Calculated properties

formula  system  method  remark  core-level Ga 2p binding-energy shift (relative to its element's mean in the defect-free film) [eV]
a-GaZnO (Ga:Zn = 5:1)  Ga atom (with a share of the trapped electrons; neighbours O at 1.86 and 1.98 Å; H at 1.63 Å; nearest metal Ga at 2.56 Å; 1.62 Å from the defect) at an O vacancy with one H 2.9 Å away (charge -1; as H on metal; the missing O was bonded to 3 Ga; the metals nearest to the vacant site are Ga at 1.5 Å, Ga at 1.6 Å, Ga at 2.1 Å, Ga at 3.1 Å and Ga at 3.5 Å)  r²SCAN ΔSCF  not checked against measurements; a learned potential made the glass; metals trap two of the electrons; without the cell's charged background, about 0.2 eV higher per unit of positive charge  -0.59